compound & symmetry & functional & directionally averaged hole effective mass (harmonic mean) [mₑ] \\
\hline
ordered Sc0.5In0.5N & #59 & GGA-PBEsol & 0.569 \\